SCAN+rVV10 gives trigonal AlB₂InP₄ (P3m1) (remark: doubtful: the gap is so narrow that the bands may be crossed or inverted) a calculated direct gap E_g,dir of 0.232 eV.
DFT (PBEsol) gives trigonal Ge₄Ni₆Pt (P3m1) an average DOS within approximately ±0.4 eV of the Fermi level of 0.580 states/eV per atom.